bare TiN(100), reaction GaMe3 → GaMe2* + Me* (GaMe3 = trimethylgallium) at a full inhibitor layer of butanethiol (bound by BuSH → C4H9S* + ½ H2; 5.6 per nm²), less one molecule per cell,, 1.78 nm² cell, gas at 10 Pa
functional: transition-state theory on r2SCAN+rVV10
remark: not checked against measurements; from a constrained structure, not a true saddle; the inhibitors move aside, over an unknown barrier; the product can fall back, so it assumes a further step that takes 1 s; the reference layer relaxed to a lower form; with estimated vibrations
log10 of net reaction events per site per second at 150 °C, disregarding competing reactions: -21.4
log10 of net reaction events per site per second at 250 °C, disregarding competing reactions: -20.2
log10 of net reaction events per site per second at 350 °C, disregarding competing reactions: -19.4

amorphous HfO2 with 6.7 OH per nm², tetrakis(dimethylamido)hafnium adsorbed on a full inhibitor layer of phenylphosphonic acid (bound by PhPO3H2 + OH* → PC6H5O3* + H* + H2O; 3.3 per nm²), less one molecule per cell,, 1.19 nm² cell
functional: transition-state theory on r2SCAN+rVV10
remark: not checked against measurements; one patch of a glass that a learned potential made; with estimated vibrations
Arrhenius activation energy of molecular desorption at 250 °C: 0.81 eV
base-10 logarithm of the Arrhenius A factor for non-dissociative desorption in s⁻¹ at 250 °C: 19.1
base-10 logarithm of the rate constant for desorption of the intact molecule in s⁻¹ at 150 °C: 9.4
base-10 logarithm of the rate constant for desorption of the intact molecule in s⁻¹ at 250 °C: 11.3
base-10 logarithm of the rate constant for desorption of the intact molecule in s⁻¹ at 350 °C: 12.5

β-Si3N4(0001) with 6.0 Si-H and 6.0 NH per nm², reaction N-H* + Ru(dmbd)(CO)3 → N-Ru(CO)3(dmbd·H)* (Ru(dmbd)(CO)3 = tricarbonyl(2,3-dimethylbutadiene)ruthenium), 1.50 nm² cell
functional: optB88-vdW//r2SCAN+rVV10
remark: not checked against measurements
energy of the adsorbed products relative to the separated reactants, with surface annealing: 0.25 eV

clean (0001) surface of ruthenium, reaction [C4H9S]* + SiH2(NEt2)2 → NEt2* + [C4H9S]SiH2(NEt2) (SiH2(NEt2)2 = bis(diethylamino)silane) at a full inhibitor layer of butanethiol (bound by BuSH → C4H9S* + ½ H2; 5.7 per nm²), less one molecule per cell,, 1.57 nm² supercell, gas pressure 10 Pa
functional: transition-state theory on optB88-vdW//r2SCAN+rVV10
remark: not checked against measurements; from a constrained structure, not a true saddle; with estimated vibrations
log10 of the surface reaction rate constant relative to the adsorbed state, k in s⁻¹, T = 250 °C: -25.1

clean (111) surface of rhodium, tricarbonyl(trimethylenemethane)ruthenium adsorbed on a full inhibitor layer of (dimethylamino)trimethylsilane (bound by SiMe3(NMe2) → SiC5H14N* + ½ H2; 2.0 per nm²), cell footprint 0.99 nm²
functional: transition-state theory on rev-vdW-DF2//r2SCAN+rVV10
remark: not checked against measurements; its electronic state is in doubt; r2SCAN+rVV10's magnetism here may be an artefact; with estimated vibrations
Arrhenius activation energy of molecular desorption at 250 °C: 0.55 eV
base-10 logarithm of the rate constant for desorption of the intact molecule in s⁻¹ at 150 °C: 11.0
base-10 logarithm of the rate constant for desorption of the intact molecule in s⁻¹ at 250 °C: 12.3

α-cristobalite SiO2(101) with 4.9 Si-H per nm², reaction Mo(PhEt)2 → Mo(PhEt)* + PhEt (Mo(PhEt)2 = bis(ethylbenzene)molybdenum), 1.63 nm² cell, gas at 10 Pa
functional: transition-state theory on rev-vdW-DF2//r2SCAN+rVV10
remark: this method missed its lab check on sticking probabilities; a lower path may exist; from a constrained structure, not a true saddle; with estimated vibrations
log10 of net reaction events per site per second at 150 °C, disregarding competing reactions: -25.6
log10 of net reaction events per site per second at 250 °C, disregarding competing reactions: -20.7
log10 of net reaction events per site per second at 350 °C, disregarding competing reactions: -17.4
log10 of net reaction events per site per second at 450 °C, disregarding competing reactions: -15.0

clean (110) surface of tungsten, WF6 adsorbed on a full inhibitor layer of bis(dimethylamino)dimethylsilane (bound by SiMe2(NMe2)2 → SiC4H12N* + C2H6N*; 1.3 per nm²), cell footprint 1.48 nm²
functional: rev-vdW-DF2//r2SCAN+rVV10
remark: not checked against measurements; the inhibitors move aside, over an unknown barrier
energy change on adsorption of the intact molecule (negative if bound): -0.54 eV

clean (111) surface of iridium, reaction RuCp2 → Ru(C5H5)* + C5H5* (RuCp2 = bis(cyclopentadienyl)ruthenium), cell footprint 1.02 nm²
functional: RPBE//r2SCAN+rVV10
remark: r2SCAN+rVV10 missed its lab check on barriers; crowded by its periodic images; from a constrained structure, not a true saddle; the adsorbed molecule has a nearly broken bond
E_TS − E_IS, with the adsorbed state as initial state (IS): 1.52 eV

amorphous WO3 with 4.1 OH per nm² (a model of tungsten's native oxide), carrying the product of O-H* + Mo(cht)(CO)3 → O-Mo(CO)3(cht·H)*, reaction Mo(CO)3(cht·H)* + H2 → MoH(CO)3* + cht·H2, cell footprint 1.46 nm²
functional: HSE06-D3(BJ)//r2SCAN+rVV10
remark: not checked against measurements; one patch of a glass that a learned potential made; the precursor's own reaction is doubtful
ΔE, separated reactants → separated products, annealed surface: 0.17 eV

bare Cu(111), reaction Mn(EtCp)2 → C14H17Mn* + H* (by C-H scission; Mn(EtCp)2 = bis(ethylcyclopentadienyl)manganese), 0.88 nm² cell
functional: r2SCAN+rVV10
remark: crowded by its periodic images
d_TS(C–H) of the bond cleaved in the reaction: 1.63 angstrom
lower limit of the transition-state imaginary frequency: 386 cm^-1

hydroxylated wurtzite ZnO(0001) (5.6 bridging OH/nm²), reaction Ru(tmm)(CO)3 → Ru(tmm)(CO)2* + CO (Ru(tmm)(CO)3 = tricarbonyl(trimethylenemethane)ruthenium) at a full inhibitor layer of (dimethylamino)trimethylsilane (bound by SiMe3(NMe2) + H* → SiC3H9* + C2H7N; 2.8 per nm²), less one molecule per cell,, 1.44 nm² supercell, gas pressure 10 Pa
functional: transition-state theory on optB88-vdW//r2SCAN+rVV10
remark: not checked against measurements; from a constrained structure, not a true saddle; the polar slab has an unscreened field; with estimated vibrations
log10 of the surface reaction rate constant relative to the adsorbed state, k in s⁻¹, T = 250 °C: -3.9

Co native oxide surface model: wurtzite CoO(0001), 5.7 OH/nm², all bridging, reaction O-[C6H11]* + Hf(NMe2)4 → O-Hf(NMe2)3* + [C6H11]NMe2* (Hf(NMe2)4 = tetrakis(dimethylamido)hafnium) at a full inhibitor layer of 3-hexyne (bound by hexyne + H* → C6H11*; 2.8 per nm²), less one molecule per cell,, 1.40 nm² supercell, gas pressure 10 Pa
functional: transition-state theory on HSE06-D3(BJ)//r2SCAN+rVV10
remark: not checked against measurements; an unconfirmed saddle; the product can fall back, so it assumes a further step that takes 1 s; with estimated vibrations
log10 of net reaction events per site per second at 150 °C, disregarding competing reactions: -17.7
log10 of net reaction events per site per second at 250 °C, disregarding competing reactions: -16.2
log10 of net reaction events per site per second at 350 °C, disregarding competing reactions: -16.8

Mo(110) + (2×1)-O(3-fold hollow) at θ = 1/2, MoO2Cl2 adsorbed on a full inhibitor layer of butanethiol (bound by BuSH → C4H9S* + ½ H2; 5.0 per nm²), cell footprint 1.82 nm²
functional: optB88-vdW//r2SCAN+rVV10
remark: not checked against measurements
energy change on adsorption of the intact molecule (negative if bound): -0.79 eV

a-TiO2 (4.1 OH/nm²) bearing O-Ru(C6H6)(chd·H)* formed by O-H* + Ru(C6H6)(chd) → O-Ru(C6H6)(chd·H)*, reaction Ru(C6H6)(chd·H)* + H2 → RuH(C6H6)(chd·H)* + H* (with that H on an atom that held the fragment), cell footprint 1.46 nm²
functional: r2SCAN+rVV10
remark: not checked against measurements; a product has no bond to the surface, and might desorb; one patch of a glass that a learned potential made; other bonds change too
ΔE_r for forming the adsorbed products from the non-interacting reactants: 0.02 eV

disordered RuO2 layer on Ru(0001), with 3.8 OH per nm² (a model of ruthenium's native oxide), reaction [C4H9O3P]H* + Ru(EtCp)2 → [C4H9O3P]Ru(EtCp)* + EtCpH (Ru(EtCp)2 = bis(ethylcyclopentadienyl)ruthenium) at a full inhibitor layer of butylphosphonic acid (bound by BuPO3H2 + OH* → PC4H10O3* + H2O; 3.8 per nm²), less one molecule per cell,, 1.57 nm² supercell, gas pressure 10 Pa
functional: transition-state theory on r2SCAN+rVV10
remark: not checked against measurements; from a constrained structure, not a true saddle; its electronic state is in doubt; one patch of a glass that a learned potential made; the reference layer relaxed to a lower form; with estimated vibrations
base-10 logarithm of the reactive sticking coefficient, 250 °C: -17.9

Si(100)-(2×1), with one H on each dimer atom, carrying the product of Si-H* + Ru(C6H6)(chd) → Si-Ru(C6H6)(chd·H)*, reaction Ru(C6H6)(chd·H)* + H2 → Ru(chd·H)(H2)* + C6H6 (with the co-reactant's H-H bond parted), 1.18 nm² cell
functional: rev-vdW-DF2//r2SCAN+rVV10
remark: not checked against measurements; a higher saddle may lie on the way; a lower path may exist
E_TS − E_IS, with the adsorbed state as initial state (IS): 0.96 eV
apparent activation energy relative to the separated reactants: 0.88 eV

amorphous Al2O3 surface bearing 7.2 OH groups per nm², MoO2Cl2 adsorbed on a full inhibitor layer of trimethoxy(phenyl)silane (bound by SiPh(OMe)3 + H* → SiC8H11O2* + CH4O; 1.8 per nm²), 1.11 nm² supercell, gas pressure 10 Pa
functional: transition-state theory on HSE06-D3(BJ)//r2SCAN+rVV10
remark: not checked against measurements; one patch of a glass that a learned potential made; the slab has a lower form; with estimated vibrations
log10(equilibrium coverage) of the molecularly adsorbed species at 400 °C, as a fraction of sites and with reactions neglected: -7.7